- In3GaSe4 (space group Cm), +1.2% uniaxial strain along [010]: PET-OMat-S+D3(BJ) (machine-learned potential) lowest zone-centre optic mode frequency (negative when imaginary) 38.43 cm^-1
- Fe₆Se₅Te (space group #155): PBE maximum local spin moment 2.745 Bohr magnetons